Simulation summary

Calculations on B on Si's site with added H near the interface of pseudomorphic Si0.75Ge0.25 on Si(001) (3.4 Å into the Si0.75Ge0.25 from interface 1) with r2SCAN meta-GGA (remark: one site in one model; not checked against measurements) yield a H binding energy (positive if bound) relative to interstitial H 8.3 Å into Si0.75Ge0.25, Fermi level at the Si0.75Ge0.25 VBM of 0.83 eV, a binding energy (bound if positive) versus interstitial H at a depth of 8.3 Å in Si0.75Ge0.25, Fermi energy at mid-gap of Si0.75Ge0.25 of 0.77 eV and a binding energy (positive if bound) relative to interstitial H 8.3 Å into the Si0.75Ge0.25, Fermi level at the CBM of Si0.75Ge0.25 of 0.20 eV.